Calculated properties

[PBE] TaSiCSn (space group Pmm2), at 5 GPa: density of states within about 0.2 eV of the Fermi level = 0.541 states/eV per atom, mean Fermi velocity = 3.843 10⁵ m/s